## rhombohedral Li2 Pb2 Te3 (R-3m, No. 166)
r2SCAN results
volume per atom: 30.0 Å³/atom

## Rb2SBr6 (Fm-3m), gap: HSE06, wavelength: 589, thickness: 500
r2SCAN+rVV10 results
computed Kane parameter Ep for the transition across the lowest direct bandgap: 2.06 eV

## CsAsO2 (I-4)
r2SCAN results
density ρ: 4.16 g/cc
energy relative to competing phases: -8 meV/atom
atomization energy per atom: 3.93 eV per atom

## orthorhombic Er1 Ga3 Mg1 (Imma, No. 74)
PBEsol, harmonic results
lowest zone-centre optic phonon wavenumber calculated with PBEsol (negative when imaginary): 69 cm-1
PBEsol maximum zone-center phonon frequency without the nonanalytic term: 253 cm-1
PBEsol-calculated frequency of the lowest-lying cell-doubling phonon (negative for an unstable mode): 46 cm-1
GGA-PBEsol frequency of the leading phonon instability (negative, 0 if absent): 0 cm-1
ω_max (PBEsol phonons): 256 cm-1
PBEsol mean phonon frequency ⟨ω⟩: 145 cm-1

## tetragonal H4 Hf1 Ta2 (I4_1/a, No. 88)
r2SCAN+rVV10 results
density ρ: 13.58 g/cc
energy relative to competing phases: 51 meV/atom
atomization energy per atom: 4.99 eV per atom
N(EF): 0.33 per eV per atom

## cubic Mg4 P6 Rh6 Sc1 (Im-3m, No. 229)
PBEsol results
PBEsol orientation-averaged coefficient of linear thermal expansion α at 300 K in the full quasiharmonic approximation: 9.7 10⁻⁶/K
fraction of the positive thermal expansion canceled by negative-Grüneisen modes at 300 K (PBEsol): 0.0 %

## corundum-type cobalt(III) oxide
r2SCAN, averaged at 300 K results
⟨mh*⟩: 5.58 mₑ

## orthorhombic As2 Li1 Pd1 Rb1 (Cmcm, No. 63)
r2SCAN results
low-frequency dielectric constant: 24.8